With r2SCAN, we obtain for an O atom (bonded to 1 In and 2 Ga; 3.84 Å from the defect) at interstitial H (charge -1; as a hydroxyl; nearest metals Zn at 2.3 Å, In at 2.6 Å, Zn at 2.9 Å, In at 2.9 Å and Ga at 2.9 Å) in InGaZnO₄ (amorphous, low density, 5.53 g/cm³) (remark: such values missed their lab check; a learned potential made the glass; metals trap two of the electrons, and in HSE06 such forms are almost never as stable as charge +1) an oxygen-17 quadrupolar coupling C_Q of 6.03 MHz and a ηQ of 0.10.